DFT results

- Cu4HF3 (Pm-3m, no. 221): PBEsol (remark: without LO-TO splitting) highest Γ-point phonon frequency 279 cm⁻¹
- KPN5O2 (P2_1/c, no. 14): PBEsol (remark: without LO-TO splitting) highest Γ-point phonon frequency 1541 cm⁻¹
- NbV5C3 (P31m, no. 157): PBEsol (remark: without LO-TO splitting) highest Γ-point phonon frequency 749 cm⁻¹
- MnGe4Se5 (I4, no. 79): r2SCAN (remark: not the ground state; without LO-TO splitting) highest Γ-point phonon frequency 170 cm⁻¹
- Mn2GaAl (P4/mmm, no. 123): MACE-MPA-0 (machine-learned potential) (remark: without LO-TO splitting) highest Γ-point phonon frequency 264 cm⁻¹
- ScAuPb5 (P4/mmm, no. 123): PBEsol (remark: without LO-TO splitting) highest Γ-point phonon frequency 112 cm⁻¹
- SrLaCd2Si2 (Pmma, no. 51): SevenNet-l3i5 (machine-learned potential) (remark: without LO-TO splitting) highest Γ-point phonon frequency 263 cm⁻¹
- Ce2GaAl4Si (Amm2): PBEsol (remark: without LO-TO splitting) highest Γ-point phonon frequency 315 cm⁻¹
- SrPtCuZn (R3m, no. 160): PET-OMat-S (machine-learned potential) (remark: without LO-TO splitting) highest Γ-point phonon frequency 210 cm⁻¹
- TiCu2Al4 (R-3m): MACE-MPA-0 (machine-learned potential) (remark: without LO-TO splitting) highest Γ-point phonon frequency 323 cm⁻¹
- Sc3GaN4 (P-6m2, no. 187): PBEsol (remark: without LO-TO splitting) highest Γ-point phonon frequency 654 cm⁻¹
- LaIr2Ga2 (P4/nmm, no. 129): PET-OMat-S (machine-learned potential) (remark: without LO-TO splitting) highest Γ-point phonon frequency 241 cm⁻¹
- C5H3Br2N (Fmm2, no. 42): PET-MAD-S 1.6+D3(BJ) (machine-learned potential) (remark: without LO-TO splitting) highest Γ-point phonon frequency 3215 cm⁻¹
- MoIr3Al2 (P4/mmm, no. 123): PBEsol (remark: without LO-TO splitting) highest Γ-point phonon frequency 415 cm⁻¹
- GaAlPSb (P3m1, no. 156), +1.12% shear strain between [0001] and [11-20]: PET-MAD-S 1.6 (machine-learned potential) (remark: without LO-TO splitting) highest Γ-point phonon frequency 414 cm⁻¹
- hcp Cd (P63/mmc), at 3 GPa: r2SCAN (remark: without LO-TO splitting) highest Γ-point phonon frequency 125 cm⁻¹
- CuGeBiSe (R3m, no. 160): MACE-MPA-0 (machine-learned potential) (remark: without LO-TO splitting) highest Γ-point phonon frequency 224 cm⁻¹
- PbGe3SSe3 (Cm, no. 8): r2SCAN (remark: doubtful: it relaxed to a cell whose proportions differ from the given one's by over 8%; without LO-TO splitting) highest Γ-point phonon frequency 238 cm⁻¹
- Co4P6N12O (I-43m, no. 217): PET-OMat-S (machine-learned potential) (remark: not the ground state; without LO-TO splitting) highest Γ-point phonon frequency 1073 cm⁻¹
- Sc5SeP4 (R-3m, no. 166): PBEsol (remark: without LO-TO splitting) highest Γ-point phonon frequency 350 cm⁻¹
- FeGa6Ge2 (P-62m): MACE-MPA-0 (machine-learned potential) (remark: without LO-TO splitting) highest Γ-point phonon frequency 195 cm⁻¹
- Rb2VSeCl5 (I4mm, no. 107): PET-MAD-S 1.6 (machine-learned potential) (remark: without LO-TO splitting) highest Γ-point phonon frequency 418 cm⁻¹
- C5H4Br2OS2 (C2/c, no. 15), at 1 GPa: r2SCAN+D3(BJ) (remark: without LO-TO splitting) highest Γ-point phonon frequency 3206 cm⁻¹
- Zn2SnSiO6 (R3, no. 146): rigid-ion Morse (force field) (remark: without LO-TO splitting) highest Γ-point phonon frequency 860 cm⁻¹